Computed values

r2SCAN+rVV10 gives Sc2CCl in P63/mmc a magnetic moment per atom of 0.0 μ_B/atom.